First-principles data

HSE06 + SOC run on NaZn(CO3)(OH) in Pc, holes finished: peak thermoelectric power factor per relaxation time at 600 K = 29 ×10¹⁰ W/(m K² s)
DFT-r2SCAN run on zinc manganese selenide (Zn₂MnSe₃) in Cc finished: Zn RMS displacement per axis at 0 K = 0.049 angstrom, Mn RMS displacement per axis at 0 K = 0.051 angstrom, Se RMS displacement per axis at 0 K = 0.043 angstrom
r2SCAN+rVV10 and r2SCAN run on anti-Ruddlesden-Popper Sr₄P₂O finished: polaron mass for holes = 3.0 m0
r2SCAN+rVV10 run on antimony(0001)–palladium monosilicide (011) interface finished: adhesion energy Wad (capped at twice the metal's surface energy) = 0.43 J/m^2
r2SCAN + SOC run on intermetallic Ca₃Co₄Ga₂ in C2/m finished: orbital moment of Ga with magnetisation in the [1 0 −0.41] direction = -0.003 Bohr magnetons, orbital magnetic moment of gallium with spins along the b axis = 0.006 Bohr magnetons
r2SCAN+U run on LaTiₓSc₁₋ₓO₃ (x = 0.875) in Pnma, chemically disordered alloy finished: total spin moment per atom = 0.00 μB per atom
r2SCAN with HSE06 band edges run on Ruddlesden-Popper Al₂La₂SrO₇ in I4/mmm, antisite Sr on the La sublattice (Sr_La), in the growth environment that most promotes this defect finished: formation energy ΔEf with the Fermi level at the center of the bandgap = -0.50 eV
r2SCAN with HSE06 band edges run on GeAt₄O₁₂ in P-1, antisite At on the Ge sublattice (At_Ge), in equilibrium with the competing phases the host would decompose into (remark: further charges may be stable) finished: E_f(q = +1, EF = E_VBM) = -1.18 eV
DFT-r2SCAN run on amorphous SrO on Si (remark: a learned potential made the glass; this method failed its lab check) finished: mass density of the insulator = 4.264 g/cm³, insulator's high-frequency relative permittivity ε∞ = 3.365
r2SCAN + SOC run on intermetallic VMn₃Pd₁₂ in P4/mmm finished: m_orb(V) for M ∥ c = 0.013 Bohr magnetons, m_orb(V) for M ∥ a = 0.007 Bohr magnetons
DFT-r2SCAN run on Pt2Ge3 in R-3c finished: principal EFG component Vzz at the Pt site = -5.14 ×10²¹ V/m², η of the EFG at Pt = 0.00
DFT-r2SCAN run on intermetallic La₅FePb₃ in P6₃/mcm finished: Curie temperature = 522 K, mean-field critical temperature = 696 K, Weiss temperature θW = 696 K, magnon band width = 242 meV
r2SCAN with HSE06 band edges run on NaGaO2 in Pna21, interstitial Ga, in the growth that favours it most (remark: further charges may be stable) finished: formation energy ΔEf with the Fermi level at the center of the bandgap = 1.07 eV
r2SCAN+rVV10 run on ML tungsten disulfide supported on rhodium(110) finished: E_vac(with sheet) − E_vac(without sheet) = 0.128 eV
r2SCAN + SOC run on zirconium manganese telluride (Zr₆MnTe₂) in P-62m finished: magnetocrystalline anisotropy constant = -0.24 MJ/m³, magnetic anisotropy ΔE = -0.29 meV per magnetic atom
r2SCAN + SOC run on SnN₂S₂ in C2/m finished: Seebeck coefficient S of the undoped material at 900 K = -430 μV/K
DFT-r2SCAN run on intermetallic NiIr₂ in Cmcm finished: size of the Ir NMR quadrupolar coupling CQ = 86.6 MHz, highest ν_NQR(Ir) = 47.4 MHz
r2SCAN + SOC run on gallium aluminum vanadium oxide (GaAl₂VO₆) in R3 finished: magnetocrystalline anisotropy constant = -0.19 MJ/m³, magnetic anisotropy ΔE = -0.11 meV per magnetic atom
GW (G0W0 from r2SCAN) run on silver mercury gallium sulfide (AgHg₂GaS₄) in I-42m finished: calculated VBM–CBM gap = 1.29 eV
DFT-r2SCAN run on holmium osmium boride (HoOsB₂) in Pnma, 189Os Mössbauer spectroscopy finished: Os quadrupole coupling constant = 11.84 mm/s, principal EFG component Vzz at the Os site = 16.6 ×10²¹ V/m², η of the EFG at Os = 0.72
r2SCAN+rVV10 with HSE06 band edges run on Pm-3m LaPb3(110) on R3m GeTe(11-20) (remark: this method failed a lab check: a barrier's change between two metals on one substrate) finished: Schottky barrier Φp = 0.19 eV
DFT-r2SCAN run on intermetallic Ti₅ZnIn₂ in I4/mmm finished: Weiss temperature θW = -60 K
DFT-r2SCAN run on La2Ni3RhAs4 in P-4m2 finished: formation energy relative to the convex hull = 25 meV/atom
DFT-r2SCAN run on platinum silver phosphide (Pt₅AgP) in P4/mmm finished: width of the photon-energy range with hyperbolic dispersion = 0.00 eV